{"formula": "diamond cubic Si", "sg": "Fd-3m, no. 227", "case": "Ni_{Si}, charge -1, spin 1/2, about Cs symmetry, nucleus: Si with 4 Si at 2.36 Å, 5.98 Å from the atom with the most spin, mean of 2 alike", "xc": "DFT-HSE06", "remark": "not the lowest state that a search found; the ground state is unsure; the isotropic part lacks core polarization", "principal ²⁹Si hyperfine value (smallest in size) [MHz]": -16.8, "principal ²⁹Si hyperfine value (middle in size) [MHz]": -17.3, "principal ²⁹Si hyperfine value (largest in size) [MHz]": -25.9}